DFT results

O vacancy with 2 added H atoms near the amorphous Al2O3/amorphous InGa3Zn2O8 interface, 1.2 Å into the a-Al2O3 from interface 1 by HSE06 (remark: one site in one model; a metastable level; the glass itself may hold the carrier; includes a wider rearrangement of the stack; this method missed its lab check) -> (+1/0) charge transition level above the VBM of amorphous InGa3Zn2O8 2.74 eV